Calculated properties

Q: What does GGA-PBEsol give for the neutral point defect Va_Pd in cubic BaPdSn in P213 (24-atom cell, chemical potentials of the pure elements)?
A: The E_form is 1.1 eV.

Q: What does r2SCAN+rVV10 give for the neutral point defect In_i in cubic Ni3In7 in Im-3m (supercell of 40 atoms, under nickel-rich conditions)?
A: The E_form is 2.2 eV.

Task: estimate the r²SCAN result for the neutral point defect Va_Si in tetragonal Ge11Si in P-4m2 (supercell of 48 atoms, under germanium-rich conditions).
Answer: E_form 2.8 eV

Q: What does HSE give for the neutral point defect Va_Ge (next to 2 Ni and 7 Pt) in monoclinic Pt5NiGe3 in Cm (27-atom cell, chemical potentials of the pure elements) (remark: doubtful: it includes the strain energy of another functional's geometry)?
A: The E_form is 3.1 eV.

Q: What does PET-OMat-S (machine-learned potential) give for the neutral point defect Bi_i in cubic Rh3Bi2S2 in I213 (28-atom cell, chemical potentials of the pure elements)?
A: The E_form is 2.6 eV.

Task: estimate the GGA-PBEsol result for the neutral point defect Va_Pt in cubic SrCaPt in F-43m (48-atom cell, chemical potentials of the pure elements).
Answer: E_form 2.2 eV

Task: estimate the PET-OMat-S+D3(BJ) (machine-learned potential) result for the neutral point defect Va_Cu in triclinic BaCuBiTe3 in P-1 (36-atom cell, chemical potentials of the pure elements).
Answer: E_form 0.2 eV

Task: estimate the LDA result for the neutral point defect Va_O (site 1 of 4) in orthorhombic ordered Hf0.5Ti0.5GeO4 in Imm2 (24-atom cell, chemical potentials of the pure elements).
Answer: E_form 5.0 eV